Computed values

[r2SCAN meta-GGA] body-centered cubic Nb, substitutional Sb dopant (Sb_Nb), on 1 of 54 sublattice sites: a = 3.305 Å, mean dopant–neighbour distance over the 8 closest atoms = 2.921 Å, change in cell volume per atom = 0.179 %